Pd₅Fe₄Lu₆ (space group Cmmm); r²SCAN (remark: the magnetic order is undecided); net magnetization 0.00 μB/atom
GeSi₂O₆ (space group Pnma); r2SCAN+rVV10; formation enthalpy -2.55 eV atom⁻¹
AlRh₂Ge₂ (space group P-3m1); r²SCAN; net magnetization 0.00 μB/atom
Zn₃MgTeS₃ (space group Pmn2₁); r2SCAN+rVV10; calculated density 4.16 g/cm3; energy above the lowest-energy combination of other phases 51 meV atom⁻¹; E_coh 3.32 eV atom⁻¹
Nb₂CoO₃ (space group P4/mmm); GGA-PBEsol; formation enthalpy -1.77 eV atom⁻¹
YBaS₂ (space group R-3m); GGA-PBEsol; formation enthalpy -2.14 eV atom⁻¹
ZrWTeO8 (space group P1); r²SCAN; net magnetization 0.00 μB/atom
Ti₁₁Si₆Te₂ (space group Cmce); r²SCAN; K_0 131 GPa
VLi₂Cl₆ (space group R-3), bands: r2scan; r²SCAN; energy width W of the d bands nearest the Fermi level 0.33 eV; magnitude of the largest tight-binding hopping matrix element of the frontier d bands 0.036 eV; variation in orbital energy among the frontier d orbitals 0.02 eV
(010)-oriented Cu₂AsSe₃ surface (space group Fdd2); r²SCAN; surface energy σ 0.05 J/m²
ThAl₂BeN₄ (space group I-42m); r²SCAN; shear modulus G 48 GPa; Young's modulus 129 GPa
InIrCo₂Sc₁₂Si₂ (space group Immm); r²SCAN (remark: the magnetic order is undecided); net magnetization 0.00 μB/atom